[r2SCAN] In2Pd6Sc (P-62m): ρ = 10.12 g/cm3, average nearest-neighbor distance = 2.691 Å, unit cell dimension a = 7.553 Å, lattice constant c = 3.031 Å, average distance from the In site to its 11 nearest neighbors = 2.845 Å
[r2SCAN] Ni4VMg3 (R-3m), -2.4% [11-20] uniaxial strain, lateral dimensions fixed: average nearest-neighbor distance = 2.469 Å, shortest Ni–neighbor distance in the first coordination shell = 2.413 Å, first-shell Ni bond distance (max.) = 2.969 Å
[HSE06] Na2Li2SeTe (P4mm): calculated min. direct gap = 2.877 eV
[r2SCAN] Sc5Sb (Cmmm): ρ = 4.079 g/cm3, average nearest-neighbor distance = 3.151 Å, unit cell dimension a = 4.449 Å, lattice parameter b = 14.13 Å, lattice constant c = 4.489 Å, average distance from the Sc site to its 12 nearest neighbors = 3.218 Å
[WC] Sn2ZrHfO8 (P422) (remark: doubtful: it includes the strain energy of another functional's geometry): heat of formation = -2.69 eV per atom
[r2SCAN] Fe4Co3PtB4 (Amm2): ρ = 9.358 g/cm3, average nearest-neighbor distance = 2.088 Å, unit cell dimension a = 7.174 Å, lattice parameter b = 4.288 Å, lattice constant c = 7.366 Å, average distance from the Pt site to its 15 nearest neighbors = 2.563 Å
[r2SCAN] Ga6MoNb (P4/mmm), lattice parameters set to NbMoAl6 values: polycrystalline shear wave velocity = 3.245 km/s, Debye temperature from elastic wave velocities = 431.7 K
[HSE06] SnCdZn2Ca2Ba (R3m): calculated band gap E_g = 0.00 eV